First-principles data

HSE06 predicts that As4Ga4HgS (R3m) has a minimum vertical separation between the two lowest conduction bands near the CBM (HSE06, up to 5 eV) of 0.59 eV.

PBEsol+U, on the structure from r2SCAN+rVV10, of the electrons alone, at long wavelengths predicts that Cd2MnTe3 (cadmium manganese telluride) (P3m1) has a birefringence δ of 0.007 and an optical refractive index of 2.838.

r2SCAN+rVV10 gives Zn5Al2S8 (I-4m2) a ρ_calc of 3.56 g cm⁻³, a signed distance to the hull of all other phases (positive above) of 35 meV/atom and an E_coh per atom of 3.75 eV atom⁻¹.

r2SCAN gives intermetallic ScPt2In2 (Pmmn) a shear modulus G of 36 GPa and a modulus of elasticity in tension of 99 GPa.

PBEsol gives intermetallic LaYAl4 (F-43m) an electron-phonon resistivity at 300 K of 65.3 μΩ-cm.

r2SCAN gives LiSScSe (R3m) an atomic volume of 19.2 Å3/atom.

r2SCAN with the coupling to phonons gives Sc4NbN5 (I4/m) a Sommerfeld constant γ from r2SCAN of 9.82 mJ/(mol K²).

r2SCAN gives the (10-1) facet of intermetallic Mn4Al11 (P-1) a surface formation energy of 1.47 J/m2.